Calculated properties

Cs3Au3As2 (R-3m, #166) / r2SCAN+rVV10 / static relative permittivity: 12